Simulation summary

AgAu₂ in Immm, dilute K solute / DFT (r2SCAN) / heat of solution of K on Ag's site 0.77 eV / heat of solution of K on Ag's site at saturation 2.06 eV / change of volume by one atom of K on Ag's site 11.6 Å³ / binding energy of K on Ag's site with a vacancy 0.48 eV